DFT results

[transition-state theory on r2SCAN+rVV10] rutile SnO2(110), hydroxylated with 4.7 terminal OH/nm² and 4.7 bridging OH/nm², reaction O-SnBr3* + H2O → O-SnBr2(OH)* + HBr (co-reactant's ligand exchange; following O-H* + SnBr4 → O-SnBr3* + HBr; the grafted Sn is bonded to one O and one OH of the surface), cell cross-section 1.29 nm² parallel to the surface (remark: this method missed its lab check on barriers; sensitive to the slab's thickness; the products lie above the transition state): log10 of the rate of crossing the barrier in s⁻¹ (from the gas at 1 Torr, per free site, 100 °C) = 0.0, log10 of the rate of crossing the barrier in s⁻¹ (from the gas at 1 Torr, per free site, 200 °C) = 0.3, log10 of the rate of crossing the barrier in s⁻¹ (from the gas at 1 Torr, per free site, 300 °C) = 0.5, log10 of the rate of crossing the barrier in s⁻¹ (from the gas at 1 Torr, per free site, 400 °C) = 0.7, log10 of the rate constant of crossing the barrier in s⁻¹ (from the adsorbed state, 100 °C) = 2.0, log10 of the rate constant of crossing the barrier in s⁻¹ (from the adsorbed state, 200 °C) = 4.2
[transition-state theory on HSE06-D3(BJ)//r2SCAN+rVV10] α-cristobalite SiO2(101) with 4.9 single silanols per nm², reaction O-WF5* + iPrOH → O-WF4(OiPr)* + HF (co-reactant's ligand exchange; following O-H* + WF6 → O-WF5* + HF; the grafted W is bonded to one O of the surface), 1.63 nm² cell (remark: r2SCAN+rVV10 missed its lab check on barriers): log10 of the rate of crossing the barrier in s⁻¹ (from the gas at 1 Torr, per free site, 100 °C) = -2.2, log10 of the rate of crossing the barrier in s⁻¹ (from the gas at 1 Torr, per free site, 200 °C) = -1.7, log10 of the rate of crossing the barrier in s⁻¹ (from the gas at 1 Torr, per free site, 300 °C) = -1.3, log10 of the rate of crossing the barrier in s⁻¹ (from the gas at 1 Torr, per free site, 400 °C) = -1.1, log10 of the rate constant of crossing the barrier in s⁻¹ (from the adsorbed state, 100 °C) = -2.1, log10 of the rate constant of crossing the barrier in s⁻¹ (from the adsorbed state, 200 °C) = 0.9
[transition-state theory on RPBE//r2SCAN+rVV10] H-covered InN(000-1), reaction CH3(g) + H* → CH4(g) (abstraction by a radical) at a surface N atom, H on three top atoms in four, 1.30 nm² cell (remark: r2SCAN+rVV10 missed its lab check on barriers): log10 of the rate of crossing the barrier in s⁻¹ (from the gas at 1 Torr, per free site, 400 °C) = 1.0, log10 of the rate of crossing the barrier in s⁻¹ (from the gas at 1 Torr, per free site, 550 °C) = 1.6, log10 of the rate of crossing the barrier in s⁻¹ (from the gas at 1 Torr, per free site, 700 °C) = 2.0
[transition-state theory on r2SCAN+rVV10] clean GaAs(110), strained by −3.0% in its plane, reaction PH3(g) → PH2* + H* (dissociative adsorption; PH2 goes to the Ga atom and H to the As atom) at two bonded surface atoms (bare Ga and bare As), 1.27 nm² cell (remark: this method missed its lab check on barriers): log10 of the rate of crossing the barrier in s⁻¹ (from the gas at 1 Torr, per free site, 400 °C) = -2.7, log10 of the rate of crossing the barrier in s⁻¹ (from the gas at 1 Torr, per free site, 550 °C) = -1.7, log10 of the rate of crossing the barrier in s⁻¹ (from the gas at 1 Torr, per free site, 700 °C) = -0.9, log10 of the rate constant of crossing the barrier in s⁻¹ (from the adsorbed state, 400 °C) = 2.2, log10 of the rate constant of crossing the barrier in s⁻¹ (from the adsorbed state, 550 °C) = 4.1, log10 of the rate constant of crossing the barrier in s⁻¹ (from the adsorbed state, 700 °C) = 5.4
[transition-state theory on rev-vdW-DF2//r2SCAN+rVV10] otherwise H-covered 4H-SiC(11-20), reaction SiCl2(g) + CH3* → CH2(SiHCl2)* (insertion in a surface bond) at a surface Si atom, a neighbouring C bears H, 1.07 nm² cell (remark: not checked against measurements; a higher saddle may lie on the way): log10 of the rate of crossing the barrier in s⁻¹ (from the gas at 1 Torr, per free site, 1100 °C) = -3.6, log10 of the rate of crossing the barrier in s⁻¹ (from the gas at 1 Torr, per free site, 1350 °C) = -2.6, log10 of the rate of crossing the barrier in s⁻¹ (from the gas at 1 Torr, per free site, 1600 °C) = -1.9, log10 of the rate constant of crossing the barrier in s⁻¹ (from the adsorbed state, 1100 °C) = 5.2, log10 of the rate constant of crossing the barrier in s⁻¹ (from the adsorbed state, 1350 °C) = 6.4, log10 of the rate constant of crossing the barrier in s⁻¹ (from the adsorbed state, 1600 °C) = 7.2
[transition-state theory on r2SCAN+rVV10] hydroxylated bixbyite In2O3(111), with 3.4 bridging OH per nm², reaction O-H* + SnI4 → O-SnI3* + HI (first ligand exchange), 1.78 nm² cell (remark: this method missed its lab check on barriers; a lower path may exist; the products lie above the transition state; the saddle may be that of another motion): log10 of the rate of crossing the barrier in s⁻¹ (from the gas at 1 Torr, per free site, 400 °C) = 2.4, log10 of the rate constant of crossing the barrier in s⁻¹ (from the adsorbed state, 100 °C) = -5.7, log10 of the rate constant of crossing the barrier in s⁻¹ (from the adsorbed state, 200 °C) = -1.5, log10 of the rate constant of crossing the barrier in s⁻¹ (from the adsorbed state, 300 °C) = 1.2, log10 of the rate constant of crossing the barrier in s⁻¹ (from the adsorbed state, 400 °C) = 3.1
[transition-state theory on HSE06-D3(BJ)//r2SCAN+rVV10 with a ωB97M-V cluster correction] Ge(110) with H termination away from the reaction site, reaction GeH3SiH3(g) → GeH2SiH3* + H* (dissociative adsorption) at two bonded surface atoms (bare Ge and bare Ge), cell cross-section 1.36 nm² parallel to the surface (remark: r2SCAN+rVV10 missed its lab check on barriers): log10 of the rate of crossing the barrier in s⁻¹ (from the gas at 1 Torr, per free site, 300 °C) = -1.6, log10 of the rate of crossing the barrier in s⁻¹ (from the gas at 1 Torr, per free site, 400 °C) = -1.1, log10 of the rate of crossing the barrier in s⁻¹ (from the gas at 1 Torr, per free site, 500 °C) = -0.7, log10 of the rate constant of crossing the barrier in s⁻¹ (from the adsorbed state, 300 °C) = 5.1, log10 of the rate constant of crossing the barrier in s⁻¹ (from the adsorbed state, 400 °C) = 6.1, log10 of the rate constant of crossing the barrier in s⁻¹ (from the adsorbed state, 500 °C) = 6.9
[transition-state theory on rev-vdW-DF2//r2SCAN+rVV10] H-terminated Si(100)-(2×1) (one H per dimer atom), etch step Br2(g) → Br (held as an anion, near the surface but with no covalent bond to it) + Br (on a further Si and its neighbour Si), with the surface's Si-Si parted (the first reaction of Br2 near the Si-Si dimer bond of (*Si)2(*SiH)SiBr), computational cell spanning 1.18 nm² in the surface plane (remark: r2SCAN+rVV10 missed its lab check on barriers; another bond may react more easily): log10 of the rate of crossing the barrier in s⁻¹ (from the gas at 1 Torr, per free site, 25 °C) = 4.0, log10 of the rate of crossing the barrier in s⁻¹ (from the gas at 1 Torr, per free site, 250 °C) = 3.2, log10 of the rate of crossing the barrier in s⁻¹ (from the gas at 1 Torr, per free site, 600 °C) = 2.9, log10 of the rate constant of crossing the barrier in s⁻¹ (from the adsorbed state, 25 °C) = 7.7, log10 of the rate constant of crossing the barrier in s⁻¹ (from the adsorbed state, 250 °C) = 9.7, log10 of the rate constant of crossing the barrier in s⁻¹ (from the adsorbed state, 600 °C) = 10.8
[transition-state theory on rev-vdW-DF2//r2SCAN+rVV10] β-Si3N4(0001) at a coverage of 6.0 F nm⁻² plus 6.0 NH nm⁻², ligand transfer F* + HBr → Br* + HF, which hands Br to a top Si atom (originally bonded to 3 N and 1 F), simulation cell with a 1.50 nm² cross-section parallel to the surface (remark: r2SCAN+rVV10 missed its lab check on barriers): log10 of the rate of crossing the barrier in s⁻¹ (from the gas at 1 Torr, per free site, 150 °C) = -19.5, log10 of the rate of crossing the barrier in s⁻¹ (from the gas at 1 Torr, per free site, 250 °C) = -15.3, log10 of the rate of crossing the barrier in s⁻¹ (from the gas at 1 Torr, per free site, 350 °C) = -12.5, log10 of the rate constant of crossing the barrier in s⁻¹ (from the adsorbed state, 150 °C) = -12.4, log10 of the rate constant of crossing the barrier in s⁻¹ (from the adsorbed state, 250 °C) = -7.8, log10 of the rate constant of crossing the barrier in s⁻¹ (from the adsorbed state, 350 °C) = -4.8
[transition-state theory on ωB97M-V//r2SCAN+rVV10] fluorine-terminated m-HfO2(-111) with a F surface density of 18.3 nm⁻², ligand transfer F* + Al(CH3)3 → CH3* + AlF(CH3)2, which hands CH3 to a top Hf atom (originally bonded to 5 F and 3 O; already with 1 CH3 in place of as many F), simulation cell with a 1.31 nm² cross-section parallel to the surface (remark: r2SCAN+rVV10 missed its lab check on barriers; a higher saddle may lie on the way; a surface atom is also pulled from its site; the products lie above the transition state; the starting surface has a lower form; the surface is metastable, as it has a lower form): log10 of the rate of crossing the barrier in s⁻¹ (from the gas at 1 Torr, per free site, 150 °C) = -3.2, log10 of the rate of crossing the barrier in s⁻¹ (from the gas at 1 Torr, per free site, 250 °C) = -2.8, log10 of the rate of crossing the barrier in s⁻¹ (from the gas at 1 Torr, per free site, 350 °C) = -2.5, log10 of the rate constant of crossing the barrier in s⁻¹ (from the adsorbed state, 150 °C) = 0.3, log10 of the rate constant of crossing the barrier in s⁻¹ (from the adsorbed state, 250 °C) = 2.4, log10 of the rate constant of crossing the barrier in s⁻¹ (from the adsorbed state, 350 °C) = 3.8
[transition-state theory on RPBE//r2SCAN+rVV10] Si0.5Ge0.5(100) with Si–Ge dimers carrying OH on Si and H on Ge, on alternate sides of the row, etch step (*GeH)(*Si)2Si(OH) + H2O(g) → (*Si)2Si(OH)2 + *GeH2 (H2O breaking the Si-Ge dimer bond), one Si whose initial neighbour distances are O 1.66, Si 2.35, Si 2.37, Ge 2.47 Å, in a 1.22 nm² cell (remark: r2SCAN+rVV10 missed its lab check on barriers; one random arrangement of the alloy): log10 of the rate of crossing the barrier in s⁻¹ (from the gas at 1 Torr, per free site, 25 °C) = -19.2, log10 of the rate of crossing the barrier in s⁻¹ (from the gas at 1 Torr, per free site, 250 °C) = -10.0, log10 of the rate of crossing the barrier in s⁻¹ (from the gas at 1 Torr, per free site, 600 °C) = -5.0, log10 of the rate constant of crossing the barrier in s⁻¹ (from the adsorbed state, 25 °C) = -11.2
[transition-state theory on r2SCAN+rVV10] clean AlN(11-20) surface, reaction N2H4(g) → N2H3* + H* (dissociative adsorption; N2H3 goes to the Al atom and H to the N atom) at two bonded surface atoms (bare Al and bare N), calculated in a cell of 1.07 square nanometers (remark: this method missed its lab check on barriers): log10 of the rate of crossing the barrier in s⁻¹ (from the gas at 1 Torr, per free site, 1100 °C) = 4.5, log10 of the rate of crossing the barrier in s⁻¹ (from the gas at 1 Torr, per free site, 1350 °C) = 4.1, log10 of the rate of crossing the barrier in s⁻¹ (from the gas at 1 Torr, per free site, 1600 °C) = 3.9, log10 of the rate constant of crossing the barrier in s⁻¹ (from the adsorbed state, 1100 °C) = 7.8, log10 of the rate constant of crossing the barrier in s⁻¹ (from the adsorbed state, 1350 °C) = 8.8, log10 of the rate constant of crossing the barrier in s⁻¹ (from the adsorbed state, 1600 °C) = 9.5
[transition-state theory on r2SCAN+rVV10] fluorinated β-Ga2O3(010), with 11.6 F per nm², ligand transfer F* + SiH4 → H* + SiH3F, which hands H to a top Ga atom (originally bonded to 3 F and 2 O), 1.37 nm² cell (remark: this method missed its lab check on barriers; the surface is metastable, as it has a lower form): log10 of the rate of crossing the barrier in s⁻¹ (from the gas at 1 Torr, per free site, 150 °C) = 3.9, log10 of the rate of crossing the barrier in s⁻¹ (from the gas at 1 Torr, per free site, 250 °C) = 3.7, log10 of the rate of crossing the barrier in s⁻¹ (from the gas at 1 Torr, per free site, 350 °C) = 3.6, log10 of the rate constant of crossing the barrier in s⁻¹ (from the adsorbed state, 150 °C) = 7.0, log10 of the rate constant of crossing the barrier in s⁻¹ (from the adsorbed state, 250 °C) = 8.1, log10 of the rate constant of crossing the barrier in s⁻¹ (from the adsorbed state, 350 °C) = 8.8
[transition-state theory on r2SCAN+rVV10] clean (101) face of anatase-phase TiO2, etch step F2(g) → F (on 1 O) + F (on 1 Ti) (F2 breaking its F-F bond), computational cell spanning 1.16 nm² in the surface plane (remark: not checked against measurements): log10 of the rate of crossing the barrier in s⁻¹ (from the gas at 1 Torr, per free site, 600 °C) = 4.5
[transition-state theory on r2SCAN+rVV10] bare GaP(110) surface, etch step *Ga + *PH2 + HCl(g) → *Ga-Cl + PH3(g) (HCl turning PH2 into PH3; once the site has reacted with 2 HCl), simulation cell with a 1.25 nm² cross-section parallel to the surface (remark: not checked against measurements; a lower path may exist; the products lie above the transition state; the saddle may be that of another motion): log10 of the rate of crossing the barrier in s⁻¹ (from the gas at 1 Torr, per free site, 25 °C) = -3.8, log10 of the rate of crossing the barrier in s⁻¹ (from the gas at 1 Torr, per free site, 250 °C) = -0.9, log10 of the rate of crossing the barrier in s⁻¹ (from the gas at 1 Torr, per free site, 600 °C) = 0.8, log10 of the rate constant of crossing the barrier in s⁻¹ (from the adsorbed state, 25 °C) = 1.2, log10 of the rate constant of crossing the barrier in s⁻¹ (from the adsorbed state, 250 °C) = 6.3, log10 of the rate constant of crossing the barrier in s⁻¹ (from the adsorbed state, 600 °C) = 9.1
[transition-state theory on RPBE//r2SCAN+rVV10] surface-fluorinated α-Al2O3(0001), 10.2 F nm⁻², ligand transfer F* + SiBr4 → Br* + SiFBr3, which hands Br to a top Al atom (originally bonded to 2 O and 2 F), simulation cell with a 1.37 nm² cross-section parallel to the surface (remark: r2SCAN+rVV10 missed its lab check on barriers; the starting site has a lower form): log10 of the rate of crossing the barrier in s⁻¹ (from the gas at 1 Torr, per free site, 150 °C) = -16.7, log10 of the rate of crossing the barrier in s⁻¹ (from the gas at 1 Torr, per free site, 250 °C) = -13.5, log10 of the rate of crossing the barrier in s⁻¹ (from the gas at 1 Torr, per free site, 350 °C) = -11.3
[transition-state theory on r2SCAN+rVV10] clean (111) surface of Al, reaction CoCp(CO)2 → Co(C5H5)(CO)* + CO* (dissociative adsorption), cell cross-section 1.10 nm² parallel to the surface (remark: this method missed its lab check on barriers; a higher saddle may lie on the way): log10 of the rate of crossing the barrier in s⁻¹ (from the gas at 1 Torr, per free site, 300 °C) = 2.0, log10 of the rate of crossing the barrier in s⁻¹ (from the gas at 1 Torr, per free site, 400 °C) = 1.7, log10 of the rate constant of crossing the barrier in s⁻¹ (from the adsorbed state, 100 °C) = -1.6, log10 of the rate constant of crossing the barrier in s⁻¹ (from the adsorbed state, 200 °C) = 1.4, log10 of the rate constant of crossing the barrier in s⁻¹ (from the adsorbed state, 300 °C) = 3.4, log10 of the rate constant of crossing the barrier in s⁻¹ (from the adsorbed state, 400 °C) = 4.9
[transition-state theory on RPBE//r2SCAN+rVV10] a-InGaZnO4 at a surface coverage of 6.9 OH/nm², reaction OH* + EtOH → OEt* + H2O (surface group's replacement), calculated in a cell of 1.16 square nanometers (remark: not checked against measurements; one patch of a glass that a learned potential made; the barrier may be largely the molecule's release from another site): log10 of the rate of crossing the barrier in s⁻¹ (from the gas at 1 Torr, per free site, 100 °C) = -10.1, log10 of the rate of crossing the barrier in s⁻¹ (from the gas at 1 Torr, per free site, 200 °C) = -8.0, log10 of the rate of crossing the barrier in s⁻¹ (from the gas at 1 Torr, per free site, 300 °C) = -6.6, log10 of the rate of crossing the barrier in s⁻¹ (from the gas at 1 Torr, per free site, 400 °C) = -5.6
[transition-state theory on HSE06-D3(BJ)//r2SCAN+rVV10] clean GaAs(110), reaction PH3(g) → PH2* + H* (dissociative adsorption; PH2 goes to the Ga atom and H to the N atom) at two bonded surface atoms (bare Ga and bare N), 1.35 nm² cell (remark: r2SCAN+rVV10 missed its lab check on barriers): log10 of the rate of crossing the barrier in s⁻¹ (from the gas at 1 Torr, per free site, 400 °C) = 1.9, log10 of the rate of crossing the barrier in s⁻¹ (from the gas at 1 Torr, per free site, 550 °C) = 2.1, log10 of the rate of crossing the barrier in s⁻¹ (from the gas at 1 Torr, per free site, 700 °C) = 2.3, log10 of the rate constant of crossing the barrier in s⁻¹ (from the adsorbed state, 400 °C) = 5.5, log10 of the rate constant of crossing the barrier in s⁻¹ (from the adsorbed state, 550 °C) = 6.8, log10 of the rate constant of crossing the barrier in s⁻¹ (from the adsorbed state, 700 °C) = 7.7
[transition-state theory on HSE06-D3(BJ)//r2SCAN+rVV10] clean GaAs(110) surface, reaction Ga(CH3)3(g) → Ga(CH3)2* + CH3* (dissociative adsorption; Ga(CH3)2 goes to the Sb atom and CH3 to the Ga atom) at two bonded surface atoms (bare Ga and bare Sb), cell cross-section 1.35 nm² parallel to the surface (remark: r2SCAN+rVV10 missed its lab check on barriers): log10 of the rate of crossing the barrier in s⁻¹ (from the gas at 1 Torr, per free site, 550 °C) = 3.8, log10 of the rate of crossing the barrier in s⁻¹ (from the gas at 1 Torr, per free site, 700 °C) = 3.2, log10 of the rate constant of crossing the barrier in s⁻¹ (from the adsorbed state, 400 °C) = 10.7, log10 of the rate constant of crossing the barrier in s⁻¹ (from the adsorbed state, 550 °C) = 11.0, log10 of the rate constant of crossing the barrier in s⁻¹ (from the adsorbed state, 700 °C) = 11.3
[transition-state theory on HSE06-D3(BJ)//r2SCAN+rVV10] GaF3(01-12) at its fivefold site, ligand transfer F* + HBr → Br* + HF, which hands Br to a top Ga atom (originally bonded to 5 F), 2.01 nm² cell (remark: r2SCAN+rVV10 missed its lab check on barriers; a higher saddle may lie on the way; a lower path may exist; the saddle covers only a later part of the step): log10 of the rate of crossing the barrier in s⁻¹ (from the gas at 1 Torr, per free site, 150 °C) = 4.5, log10 of the rate of crossing the barrier in s⁻¹ (from the gas at 1 Torr, per free site, 250 °C) = 4.1, log10 of the rate of crossing the barrier in s⁻¹ (from the gas at 1 Torr, per free site, 350 °C) = 3.9, log10 of the rate constant of crossing the barrier in s⁻¹ (from the start of the path, 150 °C) = 3.3, log10 of the rate constant of crossing the barrier in s⁻¹ (from the start of the path, 250 °C) = 5.2, log10 of the rate constant of crossing the barrier in s⁻¹ (from the start of the path, 350 °C) = 6.6
[transition-state theory on r2SCAN+rVV10] bare cubic TaN(100), distorted, reaction H2 → H* + H* (dissociative adsorption), cell cross-section 1.54 nm² parallel to the surface (remark: this method missed its lab check on barriers; its electronic state is in doubt; other bonds change too; the ideal slab's distortion is peculiar to this cell): log10 of the rate of crossing the barrier in s⁻¹ (from the gas at 1 Torr, per free site, 100 °C) = 2.2, log10 of the rate of crossing the barrier in s⁻¹ (from the gas at 1 Torr, per free site, 200 °C) = 2.5, log10 of the rate of crossing the barrier in s⁻¹ (from the gas at 1 Torr, per free site, 300 °C) = 2.7, log10 of the rate of crossing the barrier in s⁻¹ (from the gas at 1 Torr, per free site, 400 °C) = 2.8
[transition-state theory on HSE06-D3(BJ)//r2SCAN+rVV10] clean InAs(110) surface, reaction PH3(g) → PH2* + H* (dissociative adsorption; PH2 goes to the In atom and H to the As atom) at two bonded surface atoms (bare In and bare As), cell cross-section 1.57 nm² parallel to the surface (remark: r2SCAN+rVV10 missed its lab check on barriers): log10 of the rate of crossing the barrier in s⁻¹ (from the gas at 1 Torr, per free site, 400 °C) = -1.9, log10 of the rate of crossing the barrier in s⁻¹ (from the gas at 1 Torr, per free site, 550 °C) = -1.0, log10 of the rate of crossing the barrier in s⁻¹ (from the gas at 1 Torr, per free site, 700 °C) = -0.3, log10 of the rate constant of crossing the barrier in s⁻¹ (from the adsorbed state, 400 °C) = 2.2, log10 of the rate constant of crossing the barrier in s⁻¹ (from the adsorbed state, 550 °C) = 4.0, log10 of the rate constant of crossing the barrier in s⁻¹ (from the adsorbed state, 700 °C) = 5.3